Calculated properties

[HSE06] HfTiGe2O8 (I-4), -0.8% biaxial strain in the (001) plane: theoretical smallest direct gap = 4.421 eV, median energy of the optical transitions = 9.758 eV
[MS-B86bl] MnPtGa2 (P4/mmm) (remark: not the ground state): density of states within about 0.2 eV of the Fermi level = 0.410 states/eV per atom, mean Fermi velocity = 4.339 10⁵ m/s, spin polarisation near the Fermi level = -27.53 %, largest spin moment on one atom = 2.603 μB
[HSE06] N₂Sc₄Te₃ (#62): longest distance from Sc to its first shell of neighbours = 2.107 Å
[LDA] NaClF (I4/mmm) (remark: doubtful: it includes the strain energy of another functional's geometry): energy of formation = -1.97 eV per atom
[PBEsol] Be₂Cd₂SSe₄Zn (#9), P1 chemical order, 58% hetero-pairs: hole mass (harmonic mean over directions) = 0.690 m_e, highest zone-centre vibration of the computed cell = 515.6 cm⁻¹, energy relative to the Cm order with 42% unlike pairs = -0.781 meV/atom
[MACE-MPA-0 (machine-learned potential)] Cd₂GaNaO₄ (#121): volume = 15.3 Å³ per atom
[PBEsol] Cu₇Sn (#225): bulk modulus = 145 GPa
[PET-OMat-S (machine-learned potential)] Cu₃Ga₂Pd₃ (#47): volume = 13.9 Å³ per atom
[PBEsol] Ni₂O₁₀P₂U (#2) (remark: doubtful): hole mass (harmonic mean over directions) = 5.662 m_e
[r²SCAN] Al₅As₂In₂P₅ (#160): energy of formation = -0.58 eV per atom
[HSE06+D3(BJ)] ordered Ta₀.₅Nb₀.₅S₀.₅Se₁.₅ (#164), at 8 gigapascals: bulk modulus = 111 GPa
[PBEsol] Se₂TlYb (#194): mean electron mass = 0.32 electron masses
[PBEsol] Ba₃YZn₄ (#123): density = 5.515 g/cm³, mean distance to the nearest neighbour = 3.220 Å, lattice constant a = 3.834 Å, lattice constant c = 15.61 Å, mean distance from the Y site to its 8 nearest neighbours = 3.059 Å
[SOGGA11] Cu2Al (I4/mmm): density of states within about 0.2 eV of the Fermi level = 0.242 states/eV per atom, mean Fermi velocity = 10.39 10⁵ m/s, shear modulus (Hill average) = 30.42 GPa, Young's modulus (Hill average) = 84.44 GPa, elastic constant C11 = 131.4 GPa, elastic constant C12 = 129.8 GPa
[HSE06] Na3BrI2 (P1), Cm order with 56% unlike pairs: theoretical band gap = 4.69 eV
[r²SCAN] As₃B₄Ga₂N₃ (#38) (remark: doubtful: it includes the strain energy of another functional's geometry): energy of formation = 0.05 eV per atom
[r2SCAN-L] Cl₁₂ReTe₂ (#2), uniaxial strain ε = +2.4% along [001]: largest spin moment on one atom = 2.217 μB
[r2SCAN+rVV10] BrCN (#160): hole mass (harmonic mean over directions) = 1.551 m_e
[HSE06+D3(BJ)] AsNiZr (#63): density of states within about 0.2 eV of the Fermi level = 0.537 states/eV per atom
[PBEsol] Co2Sn (P63/mmc), on the lattice of Co2Ge: density of states within about 0.2 eV of the Fermi level = 1.090 states/eV per atom, largest spin moment on one atom = 0.000 μB
[rVV10] C₁₈H₁₂Br₄ (#2), under biaxial strain of -1.2% in the (001) plane: volume = 12.3 Å³ per atom
[ωB97X] AlB2N2P (P3m1), at 4 GPa: theoretical smallest direct gap = 6.734 eV
[MACE-MPA-0 (machine-learned potential)] Nb₂O₅ (#62): energy of formation = -2.66 eV per atom [measured: Nb2O5 (phase not stated): formation enthalpy -1940 kJ/mol (298 K)]
[PBEsol] CoIr₂Ru₂ (#160): net moment = 0.30 μB per atom